Simulation summary

compound & symmetry & system & theory & remark & result \\
\hline
MoMgF$_{5}$ & C2/c & calcium substitutional on magnesium, 1-in-4 replacement & DFT-r2SCAN & not the ground state & a-axis lattice constant 8.818 Å; cell length b 6.492 Å; length of lattice vector c 7.619 Å; mean dopant–neighbour distance over the 5 closest atoms 2.240 Å; volume change per atom 5.045 % \\
ScYN$_{2}$ & P2/m & neutral yttrium antisite on the scandium site (site 2 of 2), periodic cell with 24 atoms & DFT-PBEsol & - & calculated energy gap between occupied and unoccupied states 0.000 eV \\